At the r2SCAN+D4 level, a (010)-oriented surface of Cl1 Cs1 H1 O1 Rb1 in Cm (d_slab = 8.6 Å) shows an E_vac − E_CBM of 0.5 eV.
According to HSEsol, the (001) surface of CsYbI3 in Pnma (4.2 Å film) (remark: 4f levels left out) has an E_vac − E_CBM of 2.3 eV.
At the r2SCAN+D3(BJ) level, a 2D sheet of cadmium(II) chloride in R-3m (3-layer stack) shows an E_vac − E_CBM of 4.0 eV.
At the SCAN+rVV10 level, a 2D sheet of hafnium(IV) selenide in R-3m (4-layer stack) shows an E_vac − E_CBM of 5.1 eV.
According to r²SCAN, a sheet of WMoVSe6 in Cm (2 layers) has an E_vac − E_CBM of 5.2 eV.
According to HSE12, a (110)-oriented surface of Fr2 Te3 in Cmc2_1 (d_slab = 20.8 Å) has an E_vac − E_CBM of 2.8 eV.
At the PBEsol level, a (10-10)-oriented surface of Al1 F6 Ir1 in R-3 (d_slab = 4.3 Å) shows an E_vac − E_CBM of 6.4 eV.
At the optB86b-vdW level, a 2D sheet of ditin trioxide in R-3 (layer number N = 1) shows an E_vac − E_CBM of 2.8 eV.